Within r2SCAN with a full core hole, an O atom (of a hydroxyl; neighbours Ga at 2.00 Å (which has 4 O), Zn at 2.04 Å (4 O), Zn at 2.10 Å (4 O); H at 0.983 Å; 0.98 Å from the defect) at interstitial H (charge +1; as a hydroxyl; nearest metals Ga at 2.4 Å, Zn at 2.4 Å, Zn at 2.6 Å, Zn at 2.9 Å and Zn at 3.2 Å) in amorphous InGaZnO4 (cooled at 270 K/ps) (remark: such values missed their lab check; a learned potential made the glass) is found to have an oxygen K-edge absorption threshold shift ΔE relative to the same atom in the absence of the defect of 2.56 eV and a defect-induced shift of the same atom's O K-edge absorption centroid of 1.06 eV.